At the HSE06 ΔSCF on r2SCAN+rVV10 geometries level, a surface Hf atom (bonded to 5 O, F and H; 3.4 Å below the adsorbate-free surface's top heavy atom) beside intact adsorbed SiHMe3 on amorphous HfO2 with 6.7 F atoms/nm² (adsorbate coverage of 0.84 per nm²) (remark: its lab check passed, but had no case like this; one small patch, and a learned potential made the glass; the surface is metastable, as it has a lower form; its calibration, in a metal, may not carry over; less sure for a transition metal in a compound) shows an EB(Hf 4f7/2) (adsorbate-free surface E_vac = 0, calibrated to one experimental line) of 22.53 eV.